When Co2Pt2Ni3 (R-3m) is calculated with DFT (PBEsol), the B0 is 242 GPa.
We ran PET-OMAD-S (machine-learned potential) on Sr4P2ClBr (P2/m) and found that its B0 is 31 GPa.
When W4CoCuAl10 (P4/mmm) is calculated with HSE06 hybrid DFT, the B0 is 166 GPa.
When the chromium aluminum selenide CrAlSe₃ (Cmc2₁) is calculated with rVV10, the B0 is 40 GPa.
When ZrNiGe half-Heusler is calculated with PBE0, the B0 is 154 GPa.
We ran DFT (PBEsol) on Ta₂RuCo₂Ni₃ intermetallic (Amm2) and found that its B0 is 257 GPa.
We ran DFT (PBEsol) on ScCo2Al (Pm-3m) and found that its B0 is 158 GPa.
We ran SevenNet-l3i5+D3(BJ) (machine-learned potential) on Au₄SiO₄ (P4₂/n) (remark: doubtful: it relaxed to a cell whose proportions differ from the given one's by over 8%) and found that its B0 is 111 GPa.